Calculated properties

vdW-DF3-opt2 predicts that ordered Mg0.2Cd0.8Se0.8S0.2 [P1] has an enthalpy of mixing ΔH_mix from the I-4 end members MgCd4S5 and MgCd4Se5 of 0.568 meV per atom.